{"compound": "pyrite-type magnesium difluoride", "system": "p-type carriers", "method": "HSE06 + SOC", "remark": "The holes are so heavy that they may hop rather than move in bands, which the calculation assumes", "largest ratio of power factor to scattering time at 300 K [×10¹⁰ W/(m K² s)]": 21, "largest ratio of power factor to scattering time at 600 K [×10¹⁰ W/(m K² s)]": 31, "largest ratio of power factor to scattering time at 900 K [×10¹⁰ W/(m K² s)]": 31}
{"compound": "Zr2Ni2GaBi", "space_group": "I-42d, tetragonal", "system": "electron carriers", "method": "HSE06 + SOC", "thermoelectric power at 900 K and a carrier density of 1e+18 cm⁻³ [uV/K]": -207, "thermoelectric power at 900 K and a carrier density of 1e+19 cm⁻³ [uV/K]": -353, "thermoelectric power at 900 K and a carrier density of 1e+20 cm⁻³ [uV/K]": -277, "thermoelectric power at 900 K and a carrier density of 1e+21 cm⁻³ [uV/K]": -110}
{"compound": "LiY(CN2)2", "space_group": "Pbcn, orthorhombic", "system": "p-type carriers", "method": "HSE06 + SOC", "thermoelectric power at 300 K and a carrier density of 1e+18 cm⁻³ [uV/K]": 613, "thermoelectric power at 300 K and a carrier density of 1e+19 cm⁻³ [uV/K]": 416, "thermoelectric power at 300 K and a carrier density of 1e+20 cm⁻³ [uV/K]": 230, "thermoelectric power at 300 K and a carrier density of 1e+21 cm⁻³ [uV/K]": 90}
{"compound": "Ba3Ga2Ge4O14", "space_group": "P321, trigonal", "system": "T/K = 300", "method": "DFT-r2SCAN", "median mean free path of heat-carrying phonons [nm]": 68, "median velocity of the phonons responsible for heat conduction [km s⁻¹]": 2.8, "median relaxation time of heat-carrying phonons [ps]": 16}
{"compound": "stannite-type CZGeSe", "method": "r2SCAN + SOC", "remark": "The undoped crystal's own electrons and holes change the coefficient by 10 μV/K or more up to 10¹⁹ per cm³ at 300 K, up to 10²⁰ at 600 K and up to 10²⁰ at 900 K, and the second set's often at heavier doping and lower temperature too. Those values, of which some even have their sign reversed, hang on the gap, and on giving electrons and holes the same relaxation time. r2SCAN usually makes a gap too narrow. HSE06 gives these bands a gap of 0.73 eV", "electrical conductivity per relaxation time σ/τ of the undoped material at 300 K [×10¹⁸ per Ω m s]": 0.23, "electrical conductivity per relaxation time σ/τ of the undoped material at 600 K [×10¹⁸ per Ω m s]": 1.1, "electrical conductivity per relaxation time σ/τ of the undoped material at 900 K [×10¹⁸ per Ω m s]": 2.8}
{"compound": "erbium oxide hydroxide (ErO(OH))", "space_group": "P2_1/m, monoclinic", "method": "DFT-r2SCAN", "√⟨u²⟩ per Cartesian component for Er at 0 K [Å]": 0.029, "√⟨u²⟩ per Cartesian component for O at 0 K [Å]": 0.056, "√⟨u²⟩ per Cartesian component for H at 0 K [Å]": 0.165}
{"compound": "BaYCuSe3", "space_group": "Cmcm, orthorhombic", "method": "r2SCAN+rVV10", "√⟨u²⟩ per Cartesian component for Ba at 298 K [Å]": 0.110, "√⟨u²⟩ per Cartesian component for Y at 298 K [Å]": 0.091, "√⟨u²⟩ per Cartesian component for Cu at 298 K [Å]": 0.122, "√⟨u²⟩ per Cartesian component for Se at 298 K [Å]": 0.094}
{"compound": "YPt4In4", "space_group": "P6_3/mmc, hexagonal", "method": "DFT-r2SCAN", "pressure coefficient of the highest-frequency mode [cm-1/GPa]": 3.0, "mode Grüneisen parameter of the highest-frequency phonon": 2.24, "min. Grüneisen γ (modes ≥ 50 cm-1)": 1.3, "B [GPa]": 132}
{"compound": "niobium(IV) chloride (NbCl4)", "space_group": "C2/m, monoclinic", "method": "r2SCAN + SOC", "remark": "The undoped crystal's own electrons and holes change the coefficient by 10 μV/K or more up to 10¹⁹ per cm³ at 900 K, and the second set's often at heavier doping and lower temperature too. Those values, of which some even have their sign reversed, hang on the gap, and on giving electrons and holes the same relaxation time. r2SCAN usually makes a gap too narrow. HSE06 gives these bands a gap of 2.02 eV; The holes are so heavy that they may hop rather than move in bands, which the calculation assumes", "intrinsic carrier conc. (T = 900 K) [cm⁻³]": 8.2e+17}
{"compound": "As2Te2S", "space_group": "R-3m", "method": "HSE06 + SOC", "Seebeck coefficient along a at zero doping and T = 600 K [uV/K]": -324, "Seebeck coefficient along a at zero doping and T = 900 K [uV/K]": -191, "Seebeck tensor component S_cc at 600 K without doping [uV/K]": 376, "Seebeck tensor component S_cc at 900 K without doping [uV/K]": 240}
{"compound": "Na2Tm2B2TeO10", "space_group": "P2_1/c, monoclinic", "method": "DFT-r2SCAN", "√⟨u²⟩ per Cartesian component for Na at 0 K [Å]": 0.070, "√⟨u²⟩ per Cartesian component for Tm at 0 K [Å]": 0.029, "√⟨u²⟩ per Cartesian component for B at 0 K [Å]": 0.052, "√⟨u²⟩ per Cartesian component for Te at 0 K [Å]": 0.028, "√⟨u²⟩ per Cartesian component for O at 0 K [Å]": 0.056}
{"compound": "K2SnO2", "space_group": "P212121", "method": "DFT-r2SCAN", "pressure coefficient of the highest-frequency mode [cm-1/GPa]": 4.8, "mode Grüneisen parameter of the highest-frequency phonon": 0.19, "min. Grüneisen γ (modes ≥ 50 cm-1)": -0.2, "B [GPa]": 25}
{"compound": "Ca2GaMoO6", "space_group": "P21/c", "method": "r2SCAN+U", "rms vibrational amplitude of Mo in the a direction at 298 K [Å]": 0.055, "r.m.s. amplitude of vibration of molybdenum parallel to the b axis at 298 K [Å]": 0.054, "298 K rms displacement ⟨u_c²⟩^(1/2) of molybdenum atoms [Å]": 0.054, "rms vibrational amplitude of O in the a direction at 298 K [Å]": 0.080, "r.m.s. amplitude of vibration of oxygen parallel to the b axis at 298 K [Å]": 0.079, "298 K rms displacement ⟨u_c²⟩^(1/2) of oxygen atoms [Å]": 0.079}
{"compound": "MnGaAlSe4", "space_group": "I-4, tetragonal", "system": "T/K = 600", "method": "r2SCAN+rVV10", "50% quantile of the κ_L-weighted phonon frequency distribution [cm^-1]": 38, "90% quantile of the κ_L-weighted phonon frequency distribution [cm^-1]": 84}
{"compound": "CoPtRuO6", "space_group": "P-31c, trigonal", "method": "r2SCAN+U", "average vibrational frequency of the cobalt atoms [cm^-1]": 192, "average vibrational frequency of the platinum atoms [cm^-1]": 188, "average vibrational frequency of the ruthenium atoms [cm^-1]": 228, "average vibrational frequency of the oxygen atoms [cm^-1]": 458}
{"compound": "C8H4N4O2Pb", "space_group": "C222_1, orthorhombic", "system": "electron carriers", "method": "r2SCAN + SOC", "remark": "The electrons are so heavy that they may hop rather than move in bands, which the calculation assumes", "thermoelectric power at 600 K and a carrier density of 1e+18 cm⁻³ [uV/K]": -762, "thermoelectric power at 600 K and a carrier density of 1e+19 cm⁻³ [uV/K]": -564, "thermoelectric power at 600 K and a carrier density of 1e+20 cm⁻³ [uV/K]": -365, "thermoelectric power at 600 K and a carrier density of 1e+21 cm⁻³ [uV/K]": -164}